Calculated properties

Compound, Case, Functional, Remark, "ΔE_seg, most stable site, referenced to the like site in bulk CoSi2 (negative for binding) [eV]"
interstitial F at the Σ3 (112)[1-10] symmetric tilt grain boundary in fluorite CoSi2, 0.96 solute atoms per nm², DFT-PBEsol, not checked against measurements, -1.44